Calculated properties

* Nb4WGe3 (I4/mcm, no. 140): r2SCAN lattice constant a 10.10 angstrom, lattice constant c 5.119 angstrom, D_calc 9.835 g/cm3, average nearest-neighbour interatomic distance 2.646 angstrom, shortest interatomic distance 2.560 angstrom
* Hf3Ru2Pd, (101) thin film, about 12 Å thick ({310} on the underlying cubic axes), with Co for the outermost Ru: PBEsol DOS near E_F (about ±0.2 eV) 0.780 states/eV per atom, spin polarization near the Fermi level 3.94 %, largest single-site spin moment (m_max) 0.159 μB
* Pb4S2TeSe, sheet: LDA (remark: doubtful) E_vac − E_VBM 4.6 eV
* TiNiCu2, (001) film, about 10 Å thick ({001} on the underlying tetragonal axes), with Co for the outermost Cu: vdW-DF-cx work function 3.9 eV
* Ge2Bi3SbTe8 (Pm, no. 6): optB88-vdW calculated band gap E_g 0.6 eV
* CsTl2NbTeSe3 (Cm, no. 8): PET-OMat-S (machine-learned potential) ΔH_f -0.7 eV per atom
* RuCo2Ni (P-6m2), (11-20) surface, 3.8 Å film: PBEsol DOS near E_F (about ±0.2 eV) 1.510 states/eV per atom, spin polarization near the Fermi level -47.70 %, largest single-site spin moment (m_max) 1.785 μB
* PtNi2Cu5 (I4/mmm, no. 139): LDA (remark: doubtful: it includes the strain energy of another functional's geometry) ΔH_f 0.0 eV per atom
* Ge4Te3Se (R-3m, no. 166): rVV10 C44 12.54 GPa, max. Γ phonon freq. (computed cell) 205.0 cm-1, energy relative to the composition-weighted average of GeTe and GeSe in their R-3m forms 6.052 meV/atom, ν_H 0.240
* (100) RhPd3 surface (I4/mmm, no. 139), 7.7 Å film: PBEsol magnetization M 0.0 Bohr magnetons per atom
* (10-10) Zr2MoB6 surface (P6/mmm, no. 191), 9.3 Å film: r²SCAN+SOC DOS near E_F (about ±0.2 eV) 0.296 states/eV per atom
* Rb2NaMnH6 (P-3m1), (11-20) surface, 5.9 Å film: HSE06 surface formation energy 0.2 J/m^2